First-principles data

Crystal; Space group; Theory; Formation energy per atom [eV atom⁻¹]; experiment
MgCdP4; Pc; r2SCAN meta-GGA; -0.34; -
UNa₂F₆; P3̄, no. 147; r2SCAN+U; -3.62; -
K5Sr2O2; P4/mmm; BEEF-vdW; -1.19; -
Al₅Ga₂P₅S₃; Pmc2₁, no. 26; r2SCANh; -0.85; -
BeSnAsP; Cc; HSE06 hybrid DFT; -0.27; -
BiIn₂P; I4̄2d, no. 122; r2SCAN+rVV10; -0.16; -
OsFeCa₂O₆; P2₁/c, no. 14; r2SCANh; -2.25; -
V2MoO6; P42/mnm; r2SCAN meta-GGA; -2.45; -
HfZr3O8; P-43m; r2SCAN meta-GGA; -3.72; -
VSnF₈; Pmna, no. 53; r2SCAN+U+rVV10; -2.79; -
MnZnS₂; I4̄2d, no. 122; HSE06 hybrid DFT; -1.08; -
MgSr₃Si₂O₈; C2/c, no. 15; r2SCAN meta-GGA; -3.26; MgSr3Si2O8 (P21/c): formation enthalpy = -1058.9 kcal/mol (298 K)